Task: estimate the DFT-PBEsol result for In2PAs (P3m1) (+1.2% biaxial strain in the (0001) plane).
Answer: energy relative to the unstrained cell 3.013 meV/atom and mean in-plane stress, positive in tension 1.470 GPa

Q: What does DFT-PBEsol give for GaAlNAs (P222$_1$) (+2% biaxial (010) strain at constant perpendicular cell length)?
A: The energy relative to the unstrained cell is 9.182 meV/atom and the mean in-plane stress, positive in tension is 4.368 GPa.

Task: estimate the DFT-PBEsol result for MgZnSSe (P-4m2) (+3% biaxial strain parallel to (001)).
Answer: energy relative to the unstrained cell 7.431 meV/atom and mean in-plane stress, positive in tension 1.709 GPa

Q: What does DFT (LDA) give for AlNbO4 (P2/c) (+2% biaxial strain in the (100) plane)?
A: The energy relative to the unstrained cell is 5.603 meV/atom and the mean in-plane stress, positive in tension is 4.997 GPa.

Task: estimate the MACE-MPA-0 (machine-learned potential) result for LaBiAl$_2$O$_6$ (R3) (+3% biaxial (0001) strain at constant perpendicular cell length).
Answer: energy relative to the unstrained cell 25.35 meV/atom and mean in-plane stress, positive in tension 11.17 GPa

Task: estimate the DFT-r2SCAN result for InAlN2 (R-3m) (-0.8% biaxial strain in the (11-20) plane).
Answer: energy relative to the unstrained cell 2.250 meV/atom and mean in-plane stress, positive in tension -4.089 GPa

Task: estimate the PET-MAD-S 1.6 (machine-learned potential) result for Zr$_3$Ti$_3$Ge$_2$As (P-62m) (+1% biaxial strain parallel to (0001)).
Answer: energy relative to the unstrained cell 2.053 meV/atom and mean in-plane stress, positive in tension 1.769 GPa

Q: What does TM give for R-diniobium pentoxide (under uniaxial strain of +1% in the [010] direction)?
A: The energy relative to the unstrained cell is 0.842 meV/atom and the uniaxial stress, positive in tension is 2.111 GPa.

Q: What does PET-OMat-S (machine-learned potential) give for Ti$_4$MoWAl$_6$ (C2/m) (under uniaxial strain of +1.6% in the [010] direction)?
A: The energy relative to the unstrained cell is 1.716 meV/atom and the uniaxial stress, positive in tension is 2.250 GPa.

Q: What does DFT-PBEsol give for niobium iron antimonide half-Heusler (-1% biaxial strain parallel to (001))?
A: The energy relative to the unstrained cell is 4.458 meV/atom and the mean in-plane stress, positive in tension is -3.975 GPa.

Task: estimate the GFN1-xTB (tight binding) result for zinc-blende aluminum monophosphide (F-43m) (+3% biaxial strain parallel to (111)).
Answer: energy relative to the unstrained cell 16.48 meV/atom and mean in-plane stress, positive in tension 3.957 GPa

Q: What does r2SCAN+rVV10 give for beta-plumbous oxide (+1% biaxial strain parallel to (100))?
A: The energy relative to the unstrained cell is 1.244 meV/atom and the mean in-plane stress, positive in tension is 1.022 GPa.

Task: estimate the PET-OMat-S (machine-learned potential) result for ThTlInF$_6$ (P-6) (+1.5% biaxial strain parallel to (0001)).
Answer: energy relative to the unstrained cell 2.044 meV/atom and mean in-plane stress, positive in tension 1.185 GPa

Task: estimate the MACE-MPA-0 (machine-learned potential) result for Ba$_2$OsBiO$_6$ (R-3) (under uniaxial strain of +0.75% in the [1-100] direction) (remark: not the ground state).
Answer: energy relative to the unstrained cell 0.177 meV/atom and uniaxial stress, positive in tension 0.536 GPa

Q: What does BEEF-vdW give for Rb$_2$Ga$_2$SiGe (P-6m2) (+3% biaxial (0001) strain at constant perpendicular cell length)?
A: The energy relative to the unstrained cell is 15.07 meV/atom and the mean in-plane stress, positive in tension is 2.253 GPa.

Task: estimate the SevenNet-l3i5 (machine-learned potential) result for MgCu2SiS4 (Pmn21) (-2.4% biaxial strain in the (010) plane).
Answer: energy relative to the unstrained cell 7.682 meV/atom and mean in-plane stress, positive in tension -2.684 GPa